Calculated properties

- La,Ti-codoped polar orthorhombic (Pca2_1) ZrO2 with La on 6.25% and Ti on 3.12% of the cation sites and compensating vacancies on 1.56% of the O sites, fully relaxed, one Zr29La2TiO63 SQS, uniform shift-across (SA) switching path through Pbcm, O passing through the cation planes: HSE06 on r2SCAN+rVV10 geometries (remark: not checked against measurements) switching barrier 148.4 meV per formula unit
- Hf0.5Zr0.5O2 (polar orthorhombic Pca2₁) doped with Mg on 6.25% of the cation sublattice and charge-balanced by vacancies on 3.12% of O sites, no applied stress, one quasirandom Hf15Zr15Mg2O62 supercell, lowest-energy route found for polarity inversion of 32 f.u., path unconstrained: HSE06 on r2SCAN+rVV10 geometries (remark: not checked against measurements) switching barrier 23.3 meV per formula unit
- ZrO2 (polar orthorhombic Pca2₁) doped with Sr on 3.12% of the cation sublattice and charge-balanced by vacancies on 1.56% of O sites, (111) film, ε_xx = ε_yy = +1%, single SQS cell (Zr31SrO63), lowest unconstrained switching pathway found, 32 f.u. switched: HSE06 on r2SCAN+rVV10 geometries (remark: not checked against measurements) switching barrier 22.0 meV per formula unit
- polar orthorhombic (Pca21) ZrO2 with Y on 3.12% of the cation sites and F on 1.56% of the anion sites, fully relaxed, one Zr31YO63F SQS, uniform shift-across (SA) switching path through Pbcm, O passing through the cation planes: DFT-r2SCAN (remark: not checked against measurements) switching barrier 140.3 meV per formula unit, energy of the reversed state relative to the start, with the dopants left in place 0.0 meV per formula unit, spontaneous polarization (half the charge switched along c) 66.9 μC/cm²
- polar orthorhombic (Pca21) Hf0.5Zr0.5O2 with Ti on 6.25% of the cation sites, (001) film at -2% biaxial strain, one quasi-random Hf15Zr15Ti2O64 cell, uniform polarization reversal with the polar and spacer layers swapping roles: DFT (LDA) (remark: not checked against measurements) switching barrier 60.1 meV per formula unit, energy of the reversed state relative to the start, with the dopants left in place 0.1 meV per formula unit, spontaneous polarization (half the charge switched along c) 63.4 μC/cm²
- polar orthorhombic (Pca21) ZrO2 with Ce on 6.25% of the cation sites, (001) film at -1% biaxial strain, one quasi-random Zr30Ce2O64 cell, uniform polarization reversal with the polar and spacer layers swapping roles: HSE06 on r2SCAN+rVV10 geometries (remark: not checked against measurements) switching barrier 31.5 meV per formula unit
- wurtzite GaN with In on 50% of the cation sites, stress-free, one quasi-random Ga24In24N48 cell, uniform polarization reversal through the layered hexagonal structure: DFT (LDA) (remark: not checked against measurements) switching barrier 379.1 meV per formula unit, energy of the reversed state relative to the start, with the dopants left in place 0.6 meV per formula unit, spontaneous polarization (half the charge switched along c) 121.5 μC/cm²
- Gd,Ti-codoped polar orthorhombic (Pca2_1) HfO2 with Gd on 6.25% and Ti on 3.12% of the cation sites and compensating vacancies on 1.56% of the O sites, mechanically free, single SQS configuration Hf29Gd2TiO63, uniform polarization flip, spacer layers turn polar and polar layers turn into spacers: r2SCAN+rVV10 (remark: not checked against measurements; another path to the same state is lower) switching barrier 87.1 meV per formula unit